| crystal | symmetry | case | method | remark | result |
|---|---|---|---|---|---|
| a-In-Ga-O (cation ratio In:Ga = 2:1) | - | H atom (of a hydroxyl; nearest O at 0.989 and 1.67 Å; its O has In at 2.13 Å (which has 6 O), In at 2.29 Å (6 O), In at 2.31 Å (5 O)) at interstitial H (charge +1; as a hydroxyl; nearest metals In at 2.3 Å, In at 2.6 Å, In at 2.7 Å, In at 2.7 Å and Ga at 3.0 Å) | HSE06 on r2SCAN geometries | such values missed their lab check, which had only other elements; a learned potential made the glass | ²H quadrupole coupling constant C_Q 0.219 MHz; electric field gradient asymmetry parameter 0.06 |
| fluorinated wurtzite ZnO(10-10), with 11.9 F per nm² | - | surface Zn atom (bonded to O and F, and to C of the adsorbate; 0.1 Å below the adsorbate-free surface's top heavy atom) beside reacted InMe3 (split into C2H6In (on F and O) and CH3 (on Zn)), coverage 0.75 per nm² | r2SCAN on r2SCAN+rVV10 geometries | the surface is metastable, as it has a lower form; other products may be lower | atoms-in-molecules (AIM) charge on Zn in the ground state 1.04 e; QTAIM charge of Zn in the presence of the core hole, including the hole's charge 1.63 e |
| heavily lead-doped 3C-SiC (F-43m, doping concentration 1.5×10²¹ cm⁻³, 3.12% Si-site substitution) | - | periodic dopants in charge state q = 0, undoped lattice parameters from r2SCAN, w/o SOC | TASK on r2SCAN geometries | not checked against measurements | mean energy of the Pb s level in the conduction band (above the valence band edge) 4.75 eV; bottom of the Pb s level in the conduction band (above the valence band edge) 4.43 eV; top of the Pb s level in the conduction band (above the valence band edge) 5.08 eV; filling of the Pb s level in the conduction band 0.0 %; share on Pb of the Pb s level in the conduction band 33 % |
| antipolar orthorhombic (Pbca) HfO2 doped with 6.25 cat.% La, charge-compensated by oxygen vacancies on 1.56% of the O sites | - | in-plane lattice fixed to the polar phase's (001) plane at +2% biaxial strain, most stable orientation of this phase, one Hf30La2O63 special quasirandom structure | r2SCAN+rVV10 | - | volume per cation 34.17 Å³; half the trace of the in-plane stress tensor (tensile positive) 6.6 GPa |
| am-Ta2O5 with a surface OH concentration of 4.7 per nm² | - | Ti atom (in C4H12N2Ti; bonded to 2 N, and to 3 O of the surface) of the adsorbed product of the step O-H* + O-Ti(NMe2)3* → (O)2Ti(NMe2)2* + HNMe2 (earlier: Ti(NMe2)4 binds at O-H and loses NMe2 as HNMe2), surface coverage 0.79 nm⁻² | PBEsol ΔSCF on r2SCAN+rVV10 geometries | not checked against measurements; one small patch, and a learned potential made the glass; the surface is metastable, as it has a lower form; the product may have lower forms; less sure for a transition metal in a compound | core-level Ti 2p3/2 binding-energy shift (relative to Ti bonded to 4 N in gaseous Ti(NMe2)4) 0.34 eV |
| dehydrated amorphous SiO2 surface exposing strained silicon atoms and bearing 1.4 free OH groups per square nanometer | - | C atom (bonded to H and 2 C; C-C 1.36 to 1.44 Å; one of 2 alike) of intact adsorbed MgCp2, surface coverage 0.69 nm⁻² | r2SCAN ΔSCF on r2SCAN+rVV10 geometries | its lab check passed, but had no case like this; one small patch, and a learned potential made the glass; the surface is metastable, as it has a lower form; partly dissociated, with a bond stretched by over 18%; at best metastable, as a reacted form is lower | C 1s core-level binding energy (CLBE, from the surface's pre-adsorption vacuum level, aligned to one measured peak) 290.72 eV |
| reaction Co(iPr-amd)2* → Co(iPr-amd)* + iPr-amd* on Co/Si-terminated CoSi(100) precovered with 10.2 H per nm² | - | 1.56 nm² cell, iPr-amd: N,N'-diisopropylacetamidinate | optB88-vdW//rev-vdW-DF2 | the same calculation in rev-vdW-DF2 missed its lab check on clean surfaces' barriers; only an estimate, as no saddle converged | energy of the activated complex relative to the reactant in the gas phase -2.38 eV |
| a single Y adatom on Al(100) | - | - | transition-state theory on PBEsol with r2SCAN+rVV10's prefactor | the same calculation in r2SCAN+rVV10 missed its lab check on barriers | site-to-site jump frequency per path along the easiest direction at 25 °C 92000 s⁻¹; site-to-site jump frequency per path along the easiest direction at 100 °C 2.9e+06 s⁻¹; site-to-site jump frequency per path along the easiest direction at 250 °C 1.4e+08 s⁻¹; site-to-site jump frequency per path along the easiest direction at 400 °C 1.3e+09 s⁻¹ |
| diamond cubic elemental silicon | Fd-3m | Au–Li complex (Au_Si–Li_i), ground-state structure at each charge state q | DFT (r2SCAN) | the spin is unsure | P_min (q = 0), lowest principal value of the elastic dipole tensor P_ij (P > 0 for expansion) 2.7 eV; middle principal value of the elastic dipole tensor P_ij at q = 0 (positive = expands the crystal) 2.7 eV; P_1 in the 0 charge state (elastic dipole principal values ordered P_1 ≥ P_2 ≥ P_3, positive for dilatation of the crystal) 10.8 eV |
| zinc-blende gallium monophosphide | F-43m | vacancy–H complex (V_P–H_i), charge +2, C3v symmetry, local vibrational mode: the highest of 2, mainly a stretch of Ga-H | DFT (r2SCAN) | - | KE(defect H)/KE(mode) 0.99; displacement angle θ relative to ⟨111⟩ (defect H) 0 deg |
| parallel-plate capacitor of wurtzite-type Al0.67Sc0.33N(0001) with both Mo(110) plates grounded | - | 8 cation planes thick, ordered alloy with zigzag chains of the rarer cation, bcc Mo strained to fit the film, abrupt single-domain model, with 1/3 N removed for each outermost cation at its top interface, at the bottom electrode | LDA on r2SCAN+rVV10 geometries | the same calculation in r2SCAN+rVV10 missed its lab check; includes any change in the interface's bonding | switching-induced shift of the electron injection barrier (P away from minus toward the electrode) -0.34 eV |
| polar orthorhombic (Pca21) ZrO2 with Sn on 6.25% of the cation sites | - | (001) film at -2% biaxial strain, one quasi-random Zr30Sn2O64 cell, single domain, axis 1 the long one and 3 along the polarization as counted from fluorite | r2SCAN+rVV10 | not checked against measurements | second-order elastic constant C44 93 GPa; second-order elastic constant C55 98 GPa; second-order elastic constant C66 145 GPa |